Computed values

Q: What does DFT-r2SCAN give for U2RhCd8 in P4/mmm?
A: The atomic volume is 22.7 Å^3/atom.

Task: estimate the PET-OMat-S+D3(BJ) (machine-learned potential) result for triclinic C6H6N2O2Te in No. 2 (at 1 GPa).
Answer: atomic volume 10.4 Å^3/atom

Q: What does SevenNet-0 (machine-learned potential) give for monoclinic Mo2WNi3AlGe2 in No. 6 (remark: doubtful: it relaxed to a cell whose proportions differ from the given one's by over 8%)?
A: The atomic volume is 13.7 Å^3/atom.

Task: estimate the DFT-r2SCAN result for orthorhombic TiRu6Si5 in No. 65.
Answer: atomic volume 12.6 Å^3/atom

Task: estimate the PET-OMat-S (machine-learned potential) result for cubic MnPt2Sn in No. 225.
Answer: atomic volume 16.8 Å^3/atom

Task: estimate the DFT-PBEsol result for rhombohedral Ni4GaGe3 in No. 146.
Answer: atomic volume 12.5 Å^3/atom

Q: What does HISS give for tetragonal CeNiSi in No. 109?
A: The atomic volume is 18.0 Å^3/atom.

Task: estimate the DFT-PBEsol result for Li4Zn3 in R-3m (started as R-3m).
Answer: atomic volume 14.6 Å^3/atom

Q: What does DFT-r2SCAN give for Ta2Ti3Si4 in P21/c?
A: The atomic volume is 15.0 Å^3/atom.

Q: What does BEEF-vdW give for monoclinic CaLaY2Te4 in No. 10 (-0.8% uniaxial strain parallel to [001])?
A: The atomic volume is 31.6 Å^3/atom.

Task: estimate the DFT (LDA) result for cubic SrPbGe2O6 in No. 225.
Answer: atomic volume 11.0 Å^3/atom

Q: What does rVV10 give for monoclinic ScTaS4 in No. 10 ((100) biaxial strain, ε = +1.6%)?
A: The atomic volume is 22.0 Å^3/atom.